{"compound": "ethylene glycol (C2H6O2)", "method": "MACE-MPA-0+D3(BJ) (machine-learned potential)", "volume [Å³/atom]": 8.6}
{"compound": "K2AgMnBr6", "space_group": "C2/m", "system": "spins alternating (110) planes", "method": "r2SCAN", "theoretical density [g/cm^3]": 3.997, "⟨dNN⟩ [angstrom]": 2.691}
{"compound": "Hf2Te3SeCl4", "space_group": "Cm", "method": "rev-vdW-DF2", "volume [Å³/atom]": 27.3}
{"compound": "Cu3AgGe2S4Se2", "space_group": "P1", "method": "HSE06", "calculated smallest direct gap [eV]": 1.296}
{"compound": "RuNi2AlC", "space_group": "P4/mmm", "method": "optPBE-vdW", "electronic DOS in a window of about ±0.2 eV centered on the Fermi energy [states/eV per atom]": 0.520}
{"compound": "Ti2VReS8", "space_group": "Imm2", "method": "HSE06+D3(BJ)", "volume [Å³/atom]": 16.9}
{"compound": "ZrTa2Fe3", "space_group": "P4/mmm", "system": "spins ferromagnetic", "method": "r2SCAN", "magnetization M [Bohr magnetons per atom]": 0.37}
{"compound": "PbNb2S6", "space_group": "P-31m", "system": "on the lattice of PbRu2S6", "method": "LDA", "electronic DOS in a window of about ±0.2 eV centered on the Fermi energy [states/eV per atom]": 0.554}
{"compound": "ordered Co3PtSi0.5Ge1.5", "space_group": "P3m1", "method": "PBEsol", "formation energy from the elements [eV/atom]": -0.25}
{"compound": "YBO2Se", "space_group": "Cmc21", "method": "WC", "calculated smallest direct gap [eV]": 2.735}
{"compound": "ZrTiSnS6", "space_group": "R3", "system": "+1% biaxial strain in the (0001) plane", "method": "LDA", "calculated energy gap [eV]": 0.19}
{"compound": "Bi2SbSe4", "space_group": "Imma", "method": "r2SCAN+SOC", "remark": "doubtful: it includes the strain energy of another functional's geometry", "formation energy from the elements [eV/atom]": -0.22}
{"compound": "Hf5Ru3", "space_group": "P4/mmm", "method": "r2SCAN", "volume [Å³/atom]": 18.0}
{"compound": "Ba2Y2O5", "space_group": "P21/c", "method": "HSE06", "589 nm extinction coefficient": 0.000}
{"compound": "Na4WO5", "space_group": "I4", "method": "PBEsol", "volume [Å³/atom]": 12.6}
{"compound": "Ba2PbZr3O9", "space_group": "C2", "system": "+1.2% biaxial strain in the (100) plane", "method": "PBEsol", "conduction-band effective mass [mₑ]": 0.64}
{"compound": "MgHg2Be2S5", "space_group": "I-4m2", "system": "on the lattice of MgHg2Be2Se5", "method": "HSE06", "⟨dNN⟩ [angstrom]": 2.438, "mean radius of the first coordination shell around the sulfur site [angstrom]": 2.446}
{"compound": "BeHg2Zn2Se5", "space_group": "R3m", "method": "MS0", "remark": "doubtful: the gap is so narrow that the bands may be inverted", "direction-averaged hole mass mh (harmonic mean) [mₑ]": 0.124}
{"compound": "Fe2Al", "space_group": "P-3m1", "method": "HSE06", "remark": "without LO-TO splitting", "maximum zone-center phonon frequency (no LO-TO splitting) [cm⁻¹]": 292}
{"compound": "PbSnO3", "space_group": "I4/mcm", "method": "HSE06", "length of lattice vector a [angstrom]": 5.707, "unit-cell edge length c [angstrom]": 8.255, "theoretical density [g/cm^3]": 9.237, "⟨dNN⟩ [angstrom]": 2.172, "shortest center-to-vertex distance in the Pb coordination polyhedron [angstrom]": 2.631, "maximum first-shell Pb–neighbour separation r_max [angstrom]": 2.853, "observed": "PbSnO3 (phase not stated): density 8.1 g/cm³"}
{"compound": "Fe5PdNi6", "space_group": "Cmmm", "method": "PBEsol+DMFT", "largest local d moment surviving at long times in the paramagnet [Bohr magnetons]": 2.389, "largest equal-time local magnetic moment of any d shell [Bohr magnetons]": 2.669}
{"compound": "Y3Pd2In3", "space_group": "P-62m", "system": "-2.4% biaxial strain in the (0001) plane", "method": "rMS-RPBEl", "mean in-plane stress σ∥ (positive = tensile) [GPa]": -1.806}
{"compound": "ZnFe3S4", "space_group": "P-43m", "method": "WC", "remark": "not the ground state; doubtful", "formation energy from the elements [eV/atom]": -0.20}
{"compound": "MgMn4Se2Te3", "space_group": "I-4m2", "system": "spins ferromagnetic", "method": "TM", "calculated energy gap [eV]": 0.23}